Relaxed structures from a DFT study of Mo on Si's site at the Frank partial of interstitial type in Si (Fd-3m)

They can include metastable forms and reference structures, such as a clean host or a free molecule. Learned potentials proposed many of the starting structures, and made any amorphous part.

The defect in the dipole's cell (MoSi623), relaxed in r2SCAN:
624
Lattice="20.0514 -20.3168 -0.0005 20.2121 20.3168 -0.0013 0 0 15.3992" pbc="T T T"
Si 25.357 -12.397 0.019
Si 18.657 -9.756 0.02
Si 14.126 -9.163 0.009
Si 20.906 -9.006 0.038
Si 14.14 -6.77 0.045
Si 30.06 6.463 0.025
Si 25.579 6.775 0.042
Si 18.799 9.024 0.038
Si 25.589 9.17 0.005
Si 21.048 9.772 0.018
Si 14.329 12.405 0.019
Si 16.602 12.984 -0.001
Si 25.375 -10.053 0.054
Si 27.659 -9.525 0.096
Si 27.658 -7.142 0.106
Si 20.936 -6.653 0.076
Si 29.921 -6.567 0.108
Si 23.218 -5.963 0.092
Si 16.376 -5.896 0.067
Si 29.945 -4.175 0.126
Si 23.271 -3.582 0.13
Si 16.39 -3.516 0.116
Si 25.568 -2.873 0.15
Si 11.8 -2.813 0.122
Si 18.671 -2.736 0.124
Si 21.054 2.75 0.123
Si 27.972 2.825 0.145
Si 23.338 3.527 0.114
Si 16.458 3.603 0.136
Si 23.341 5.908 0.066
Si 16.499 5.98 0.097
Si 9.778 6.557 0.128
Si 18.779 6.671 0.076
Si 12.043 7.139 0.114
Si 12.039 9.522 0.094
Si 14.322 10.06 0.056
Si 18.724 -0.364 0.187
Si 21.006 0.378 0.185
Si 14.17 2.893 0.164
Si 9.757 4.16 0.175
Si 25.562 -0.442 0.263
Si 27.869 0.288 0.313
Si 14.177 0.472 0.277
Si 11.914 -0.297 0.427
Mo 30.331 1.53 1.433
Si 8.288 -1.341 1.473
Si 5.999 -1.139 1.6
Si 32.942 1.296 1.599
Si 33.548 -0.958 1.679
Si 5.934 1.122 1.657
Si 3.821 1.952 1.741
Si 37.748 1.975 1.737
Si 22.064 18.349 1.734
Si 19.694 -19.145 1.754
Si 17.557 -15.999 1.841
Si 6.382 -4.772 1.841
Si 8.5 -3.636 1.841
Si 35.684 -1.841 1.759
Si 22.118 16.008 1.837
Si 19.916 19.163 1.754
Si 24.115 -16.066 1.871
Si 19.752 -15.204 1.858
Si 26.442 -13.257 1.943
Si 13.116 -13.14 1.889
Si 19.757 -12.871 1.901
Si 15.297 -12.201 1.899
Si 21.993 -12.141 1.92
Si 15.292 -9.851 1.932
Si 10.817 -9.576 1.897
Si 17.518 -9.005 1.949
Si 10.86 -7.194 1.891
Si 33.306 -4.72 1.889
Si 35.577 -4.17 1.867
Si 31.437 3.632 1.94
Si 6.36 4.734 1.898
Si 33.438 4.873 1.864
Si 28.86 7.184 1.902
Si 22.198 9.03 1.945
Si 28.904 9.574 1.892
Si 24.428 9.884 1.925
Si 17.698 12.163 1.917
Si 24.431 12.243 1.887
Si 19.932 12.891 1.898
Si 26.616 13.216 1.868
Si 13.244 13.268 1.942
Si 19.92 15.224 1.855
Si 28.742 -10.445 2.024
Si 22.022 -9.802 1.959
Si 24.3 -9.171 1.981
Si 30.997 -7.496 2.024
Si 24.333 -6.801 2.013
Si 17.532 -6.646 1.988
Si 26.619 -6.174 2.033
Si 12.983 -6.03 1.973
Si 19.795 -5.875 2.004
Si 12.97 -3.593 2.036
Si 19.829 -3.512 2.043
Si 15.233 -2.735 2.048
Si 24.496 2.748 2.046
Si 19.896 3.53 2.043
Si 26.763 3.602 2.04
Si 19.923 5.894 2.004
Si 26.733 6.038 1.973
Si 13.11 6.205 2.042
Si 22.187 6.668 1.986
Si 15.39 6.827 2.018
Si 8.695 7.492 2.038
Si 15.41 9.191 1.981
Si 17.683 9.825 1.959
Si 10.956 10.441 2.021
Si 26.689 -3.751 2.063
Si 28.991 -3.096 2.074
Si 22.12 -2.783 2.057
Si 22.157 -0.408 2.113
Si 17.579 0.422 2.119
Si 17.605 2.799 2.063
Si 10.793 3.153 2.134
Si 13.073 3.798 2.08
Si 15.309 -0.34 2.174
Si 24.435 0.353 2.169
Si 28.995 -0.6 2.279
Si 10.871 0.715 2.428
Si 8.815 -0.069 3.335
Si 31.024 0.341 3.366
Si 34.442 1.916 3.414
Si 5.019 -1.93 3.546
Si 32.447 -1.561 3.639
Si 2.862 -1.161 3.648
Si 36.648 1.195 3.606
Si 7.137 1.592 3.577
Si 20.724 -18.344 3.678
Si 36.792 -1.115 3.655
Si 2.814 1.153 3.664
Si 18.882 18.369 3.672
Si 20.828 -16.003 3.777
Si 23.045 -15.266 3.798
Si 16.485 -15.233 3.783
Si 23.079 -12.952 3.841
Si 16.439 -12.908 3.82
Si 18.651 -12.098 3.832
Si 11.96 -10.221 3.828
Si 9.709 -6.541 3.806
Si 5.175 -4.22 3.756
Si 9.725 -4.15 3.789
Si 32.242 -3.866 3.824
Si 7.443 3.876 3.82
Si 30.022 4.135 3.79
Si 34.543 4.201 3.789
Si 30.011 6.545 3.813
Si 32.133 7.733 3.813
Si 27.751 10.237 3.817
Si 21.047 12.114 3.824
Si 27.789 12.605 3.796
Si 23.261 12.918 3.808
Si 16.604 12.982 3.831
Si 23.218 15.241 3.766
Si 16.617 15.303 3.779
Si 18.838 16.025 3.771
Si 25.359 -12.394 3.868
Si 25.377 -10.05 3.903
Si 18.659 -9.756 3.871
Si 27.661 -9.52 3.944
Si 14.125 -9.156 3.86
Si 20.908 -9.007 3.888
Si 14.14 -6.766 3.896
Si 20.935 -6.655 3.924
Si 23.216 -5.967 3.941
Si 16.377 -5.894 3.917
Si 23.339 5.911 3.915
Si 16.499 5.98 3.945
Si 18.779 6.671 3.925
Si 25.574 6.783 3.893
Si 18.799 9.023 3.885
Si 25.587 9.175 3.853
Si 12.039 9.522 3.944
Si 21.048 9.772 3.866
Si 14.322 10.058 3.903
Si 14.332 12.403 3.863
Si 27.659 -7.136 3.956
Si 29.919 -6.554 3.959
Si 29.938 -4.153 3.991
Si 23.267 -3.591 3.975
Si 16.39 -3.514 3.966
Si 25.561 -2.889 3.996
Si 11.799 -2.813 3.971
Si 18.672 -2.735 3.972
Si 18.725 -0.364 4.034
Si 21.006 0.379 4.028
Si 21.052 2.751 3.971
Si 27.947 2.805 3.959
Si 14.169 2.893 4.014
Si 23.333 3.531 3.962
Si 16.458 3.603 3.985
Si 9.757 4.159 4.025
Si 9.778 6.557 3.978
Si 12.043 7.139 3.964
Si 25.595 -0.476 4.101
Si 14.175 0.472 4.127
Si 27.89 0.288 4.199
Si 11.911 -0.296 4.277
Si 8.286 -1.339 5.324
Si 5.997 -1.141 5.45
Si 31.453 1.424 5.443
Si 33.718 -1.089 5.526
Si 5.932 1.121 5.506
Si 33.729 1.179 5.466
Si 37.723 1.981 5.548
Si 19.674 -19.142 5.581
Si 35.824 -1.935 5.589
Si 3.82 1.952 5.589
Si 22.058 18.351 5.579
Si 19.906 19.162 5.594
Si 24.115 -16.067 5.72
Si 17.57 -15.997 5.699
Si 19.762 -15.207 5.712
Si 13.101 -13.183 5.731
Si 15.28 -12.215 5.746
Si 10.858 -7.189 5.743
Si 6.382 -4.772 5.69
Si 33.332 -4.728 5.745
Si 35.623 -4.236 5.72
Si 8.5 -3.635 5.691
Si 31.227 3.704 5.731
Si 6.36 4.734 5.747
Si 33.338 4.816 5.701
Si 28.855 7.202 5.747
Si 28.898 9.586 5.743
Si 24.431 12.243 5.737
Si 19.935 12.888 5.745
Si 26.616 13.218 5.717
Si 19.922 15.22 5.698
Si 22.118 16.008 5.684
Si 26.442 -13.256 5.792
Si 19.759 -12.874 5.752
Si 21.992 -12.146 5.77
Si 15.285 -9.861 5.781
Si 22.016 -9.81 5.81
Si 10.814 -9.567 5.751
Si 24.291 -9.184 5.831
Si 17.513 -9.01 5.798
Si 17.529 -6.649 5.837
Si 12.981 -6.027 5.824
Si 26.734 6.04 5.819
Si 22.186 6.669 5.836
Si 22.198 9.031 5.795
Si 15.411 9.19 5.83
Si 17.684 9.827 5.805
Si 24.428 9.885 5.775
Si 17.698 12.166 5.759
Si 13.251 13.261 5.788
Si 28.742 -10.442 5.873
Si 31.001 -7.492 5.872
Si 24.315 -6.82 5.864
Si 26.594 -6.205 5.886
Si 19.793 -5.877 5.852
Si 26.636 -3.798 5.918
Si 12.97 -3.592 5.886
Si 19.828 -3.513 5.891
Si 22.119 -2.784 5.903
Si 15.233 -2.734 5.897
Si 24.493 2.747 5.889
Si 17.605 2.799 5.912
Si 19.894 3.53 5.892
Si 26.755 3.603 5.871
Si 13.073 3.797 5.93
Si 19.923 5.894 5.853
Si 13.111 6.204 5.892
Si 15.392 6.826 5.867
Si 8.695 7.494 5.886
Si 10.957 10.443 5.87
Si 28.913 -3.158 5.959
Si 22.159 -0.408 5.952
Si 15.309 -0.339 6.023
Si 24.438 0.35 5.993
Si 17.579 0.423 5.966
Si 10.792 3.152 5.985
Si 28.848 -0.721 6.239
Si 10.867 0.714 6.28
Si 8.807 -0.069 7.189
Si 30.869 0.063 7.204
Si 5.016 -1.933 7.396
Si 7.125 1.591 7.432
Si 34.672 1.957 7.426
Si 20.709 -18.347 7.518
Si 32.546 -1.586 7.452
Si 2.858 -1.163 7.496
Si 36.825 -1.137 7.517
Si 2.802 1.152 7.507
Si 36.813 1.177 7.515
Si 18.91 18.357 7.532
Si 20.833 -16.007 7.63
Si 23.049 -15.27 7.65
Si 16.478 -15.218 7.625
Si 5.178 -4.224 7.608
Si 9.723 -4.147 7.641
Si 29.967 4.189 7.648
Si 34.525 4.245 7.62
Si 27.787 12.61 7.648
Si 23.219 15.239 7.615
Si 16.64 15.276 7.646
Si 18.855 16.014 7.625
Si 23.079 -12.955 7.692
Si 16.441 -12.898 7.667
Si 25.358 -12.397 7.718
Si 18.652 -12.095 7.68
Si 11.962 -10.224 7.675
Si 18.657 -9.755 7.72
Si 14.123 -9.158 7.708
Si 20.905 -9.008 7.738
Si 14.139 -6.767 7.745
Si 9.708 -6.538 7.658
Si 32.252 -3.874 7.665
Si 7.44 3.874 7.67
Si 29.995 6.572 7.673
Si 25.574 6.782 7.741
Si 32.131 7.73 7.656
Si 18.8 9.025 7.734
Si 25.586 9.176 7.704
Si 21.051 9.771 7.717
Si 27.747 10.244 7.67
Si 21.049 12.113 7.675
Si 14.335 12.398 7.714
Si 23.264 12.917 7.66
Si 16.613 12.961 7.688
Si 25.375 -10.054 7.754
Si 27.66 -9.526 7.795
Si 27.658 -7.144 7.807
Si 20.929 -6.657 7.775
Si 29.922 -6.564 7.813
Si 23.208 -5.971 7.792
Si 16.376 -5.895 7.766
Si 29.941 -4.169 7.849
Si 23.253 -3.595 7.828
Si 16.39 -3.515 7.814
Si 25.539 -2.889 7.85
Si 11.799 -2.812 7.822
Si 18.67 -2.736 7.82
Si 21.05 2.751 7.82
Si 27.91 2.823 7.81
Si 23.331 3.528 7.808
Si 16.46 3.603 7.836
Si 23.339 5.91 7.763
Si 16.501 5.979 7.796
Si 9.776 6.555 7.827
Si 18.781 6.672 7.775
Si 12.042 7.137 7.812
Si 12.039 9.519 7.791
Si 14.323 10.054 7.753
Si 18.725 -0.364 7.88
Si 21.005 0.378 7.872
Si 14.171 2.893 7.864
Si 9.754 4.158 7.874
Si 25.534 -0.466 7.957
Si 14.177 0.472 7.976
Si 11.912 -0.296 8.127
Si 27.794 0.299 8.079
Si 8.277 -1.342 9.175
Si 31.377 1.35 9.167
Si 5.987 -1.141 9.302
Si 33.664 1.155 9.31
Si 35.839 -1.942 9.448
Si 33.733 -1.107 9.383
Si 5.911 1.121 9.36
Si 3.792 1.948 9.447
Si 22.07 18.348 9.435
Si 19.732 -19.147 9.464
Si 17.567 -15.991 9.542
Si 6.382 -4.778 9.547
Si 8.497 -3.637 9.544
Si 37.804 1.985 9.455
Si 31.203 3.647 9.526
Si 33.315 4.791 9.546
Si 22.125 16.006 9.537
Si 19.922 19.159 9.456
Si 24.113 -16.072 9.572
Si 19.76 -15.204 9.558
Si 26.439 -13.26 9.642
Si 13.089 -13.201 9.574
Si 19.759 -12.873 9.601
Si 15.271 -12.225 9.594
Si 21.992 -12.147 9.62
Si 15.279 -9.869 9.629
Si 10.814 -9.569 9.599
Si 17.508 -9.015 9.648
Si 10.859 -7.191 9.592
Si 33.33 -4.736 9.591
Si 35.622 -4.243 9.567
Si 6.358 4.731 9.598
Si 28.843 7.219 9.605
Si 22.201 9.031 9.648
Si 28.893 9.594 9.599
Si 24.433 9.881 9.631
Si 17.704 12.156 9.617
Si 24.432 12.241 9.592
Si 19.938 12.884 9.597
Si 26.62 13.208 9.578
Si 13.253 13.255 9.638
Si 19.931 15.216 9.555
Si 28.741 -10.448 9.723
Si 22.014 -9.812 9.659
Si 24.288 -9.187 9.68
Si 31.003 -7.505 9.722
Si 24.31 -6.824 9.713
Si 17.524 -6.654 9.687
Si 26.59 -6.21 9.734
Si 12.982 -6.028 9.674
Si 19.787 -5.881 9.703
Si 12.971 -3.592 9.736
Si 19.82 -3.517 9.742
Si 15.234 -2.734 9.748
Si 24.482 2.745 9.742
Si 19.9 3.531 9.745
Si 26.742 3.601 9.729
Si 19.926 5.896 9.705
Si 26.73 6.04 9.671
Si 13.11 6.204 9.742
Si 22.192 6.668 9.688
Si 15.391 6.824 9.717
Si 8.693 7.489 9.737
Si 15.412 9.188 9.68
Si 17.687 9.82 9.658
Si 10.957 10.434 9.719
Si 26.626 -3.803 9.763
Si 28.904 -3.166 9.801
Si 22.107 -2.789 9.755
Si 22.132 -0.411 9.808
Si 17.584 0.423 9.816
Si 17.608 2.799 9.764
Si 10.792 3.152 9.834
Si 13.073 3.797 9.779
Si 15.312 -0.339 9.872
Si 24.396 0.348 9.853
Si 28.816 -0.73 10.065
Si 10.869 0.714 10.128
Si 8.81 -0.068 11.033
Si 30.847 0.064 11.008
Si 5.01 -1.93 11.253
Si 32.524 -1.587 11.292
Si 7.128 1.592 11.273
Si 34.619 1.941 11.271
Si 20.702 -18.349 11.418
Si 2.851 -1.162 11.36
Si 36.827 -1.138 11.376
Si 2.797 1.152 11.386
Si 36.772 1.175 11.361
Si 18.911 18.358 11.389
Si 20.826 -16.007 11.481
Si 23.044 -15.271 11.499
Si 16.474 -15.224 11.47
Si 23.076 -12.956 11.543
Si 16.436 -12.903 11.513
Si 18.647 -12.098 11.529
Si 11.962 -10.229 11.522
Si 9.71 -6.544 11.51
Si 5.174 -4.22 11.46
Si 9.725 -4.151 11.492
Si 32.248 -3.877 11.508
Si 7.441 3.875 11.519
Si 29.98 4.16 11.464
Si 34.522 4.234 11.457
Si 30.005 6.547 11.506
Si 32.13 7.725 11.501
Si 27.761 10.22 11.544
Si 21.047 12.113 11.529
Si 27.794 12.594 11.513
Si 23.261 12.919 11.512
Si 16.613 12.961 11.539
Si 23.217 15.241 11.472
Si 16.639 15.276 11.496
Si 18.853 16.015 11.475
Si 25.356 -12.4 11.568
Si 25.373 -10.056 11.603
Si 18.654 -9.758 11.569
Si 27.657 -9.528 11.644
Si 14.122 -9.16 11.558
Si 20.902 -9.011 11.587
Si 14.14 -6.769 11.595
Si 20.926 -6.66 11.624
Si 23.204 -5.976 11.641
Si 16.375 -5.896 11.617
Si 27.923 2.797 11.647
Si 23.345 5.91 11.62
Si 16.5 5.98 11.646
Si 18.78 6.672 11.627
Si 25.586 6.773 11.603
Si 18.799 9.025 11.59
Si 25.593 9.168 11.562
Si 12.04 9.518 11.643
Si 21.049 9.771 11.569
Si 14.323 10.052 11.603
Si 14.336 12.395 11.564
Si 27.654 -7.148 11.656
Si 29.92 -6.574 11.657
Si 29.938 -4.184 11.686
Si 23.248 -3.599 11.676
Si 16.39 -3.516 11.666
Si 25.531 -2.897 11.697
Si 11.8 -2.814 11.671
Si 18.671 -2.736 11.673
Si 18.723 -0.364 11.736
Si 21.001 0.379 11.732
Si 21.056 2.752 11.677
Si 14.171 2.893 11.714
Si 23.341 3.53 11.668
Si 16.459 3.603 11.686
Si 9.755 4.157 11.724
Si 9.776 6.555 11.678
Si 12.042 7.136 11.663
Si 25.519 -0.474 11.798
Si 14.178 0.472 11.825
Si 27.774 0.271 11.911
Si 11.914 -0.297 11.976
Si 8.287 -1.339 13.022
Si 31.323 1.314 12.994
Si 5.998 -1.139 13.15
Si 33.705 -1.1 13.23
Si 5.935 1.122 13.209
Si 33.615 1.165 13.173
Si 19.648 -19.143 13.34
Si 35.813 -1.933 13.296
Si 3.824 1.952 13.297
Si 37.688 1.975 13.346
Si 31.228 3.617 13.329
Si 22.049 18.354 13.297
Si 19.895 19.162 13.324
Si 24.114 -16.066 13.422
Si 17.556 -15.999 13.39
Si 19.752 -15.21 13.408
Si 13.091 -13.205 13.419
Si 15.27 -12.225 13.442
Si 10.86 -7.199 13.444
Si 6.382 -4.771 13.394
Si 33.331 -4.735 13.434
Si 35.619 -4.236 13.413
Si 8.5 -3.634 13.392
Si 6.359 4.734 13.448
Si 33.321 4.789 13.386
Si 24.431 12.242 13.44
Si 26.615 13.218 13.422
Si 19.92 15.222 13.411
Si 22.115 16.01 13.39
Si 26.441 -13.257 13.493
Si 19.751 -12.878 13.451
Si 21.986 -12.151 13.47
Si 15.281 -9.869 13.479
Si 22.01 -9.816 13.509
Si 10.818 -9.581 13.451
Si 24.284 -9.192 13.53
Si 17.509 -9.014 13.498
Si 17.527 -6.653 13.538
Si 12.982 -6.032 13.524
Si 26.752 6.02 13.533
Si 22.187 6.667 13.538
Si 28.896 7.135 13.486
Si 22.199 9.03 13.497
Si 15.41 9.191 13.533
Si 28.918 9.541 13.472
Si 17.683 9.829 13.513
Si 24.429 9.883 13.478
Si 17.696 12.168 13.476
Si 19.933 12.889 13.451
Si 13.252 13.257 13.485
Si 28.742 -10.445 13.573
Si 31.003 -7.502 13.571
Si 24.305 -6.83 13.562
Si 26.581 -6.219 13.584
Si 19.791 -5.879 13.554
Si 26.619 -3.818 13.608
Si 12.97 -3.594 13.586
Si 19.826 -3.515 13.594
Si 28.889 -3.196 13.628
Si 22.117 -2.786 13.608
Si 15.233 -2.735 13.598
Si 24.506 2.743 13.602
Si 17.605 2.798 13.614
Si 19.896 3.53 13.595
Si 26.786 3.581 13.578
Si 13.073 3.797 13.629
Si 19.923 5.894 13.555
Si 13.111 6.205 13.592
Si 15.391 6.827 13.568
Si 8.694 7.492 13.587
Si 10.957 10.437 13.569
Si 22.144 -0.41 13.665
Si 15.31 -0.34 13.724
Si 17.58 0.422 13.669
Si 24.416 0.351 13.709
Si 10.793 3.152 13.684
Si 28.851 -0.776 13.838
Si 10.873 0.714 13.977
Si 8.816 -0.07 14.884
Si 30.796 0.077 14.893
Si 5.02 -1.929 15.097
Si 32.467 -1.581 15.121
Si 7.14 1.593 15.127
Si 20.721 -18.345 15.239
Si 2.863 -1.16 15.202
Si 36.767 -1.125 15.242
Si 2.812 1.153 15.217
Si 34.393 1.913 15.235
Si 20.826 -16.004 15.33
Si 23.044 -15.267 15.349
Si 16.47 -15.232 15.318
Si 5.175 -4.219 15.308
Si 9.726 -4.15 15.339
Si 32.249 -3.871 15.345
Si 36.61 1.183 15.265
Si 34.517 4.219 15.299
Si 27.79 12.603 15.348
Si 23.217 15.242 15.318
Si 18.836 16.025 15.33
Si 18.865 18.37 15.253
Si 23.078 -12.953 15.392
Si 16.431 -12.907 15.363
Si 18.645 -12.099 15.379
Si 11.964 -10.235 15.375
Si 9.709 -6.542 15.356
Si 7.443 3.877 15.369
Si 30.117 4.001 15.36
Si 32.146 7.713 15.358
Si 27.752 10.234 15.372
Si 21.047 12.114 15.377
Si 23.26 12.919 15.359
Si 16.615 15.305 15.361
